* cubic bismuth gallium oxide Bi12GaO20 in No. 197: r2SCAN meta-GGA shear modulus 28.7 GPa, Young's modulus 74.3 GPa, Poisson ratio 0.29, density 9.27 g/cm³, hydrostatic bulk modulus 59.9 GPa, universal anisotropy index 0.89
* triclinic FeCO7S in No. 2: r2SCAN+U+rVV10 field gradient Vzz (Fe) -2.26 ×10²¹ V/m², field gradient's asymmetry (Fe) 0.20, field gradient Vzz (C) 2.76 ×10²¹ V/m², field gradient's asymmetry (C) 0.19, field gradient Vzz (S) -1.60 ×10²¹ V/m², field gradient's asymmetry (S) 0.38
* orthorhombic La3AsS2 in No. 71: r2SCAN+rVV10 permittivity at 633 nm (ε1) 2.2, permittivity at 633 nm (ε2) 1.5
* Ag2IrF7 in C2/c: r2SCAN meta-GGA r2SCAN gap without the coupling 1.18 eV